DFT results

## Si(111):H with one H per top Si, etch step (*Si)SiHF2 + HF(g) + H2O(g) → *SiH + H2O(g) + SiHF3(g) (HF breaking the last Si-Si back bond, with H2O as the proton's relay), surface unit cell of 1.15 nm²
transition-state theory on ωB97M-V//r2SCAN+rVV10 results
remark: r2SCAN+rVV10 missed its lab check on barriers
log10 of the first-order rate constant in s⁻¹ for reaction of the adsorbed reactant at 25 °C: -8.7
log10 of the first-order rate constant in s⁻¹ for reaction of the adsorbed reactant at 250 °C: -0.4
log10 of the first-order rate constant in s⁻¹ for reaction of the adsorbed reactant at 600 °C: 4.0